Computed values

1. an O vacancy with added H near the interface of amorphous HfO2 on amorphous SiO2, 0.8 Å into the amorphous SiO2 from interface 1: TASK (remark: one site in one model; includes a wider rearrangement of the stack; the same calculation in HSE06 missed its lab check) thermodynamic charge-state transition energy (+1/-1) measured from the valence band top of amorphous HfO2 3.30 eV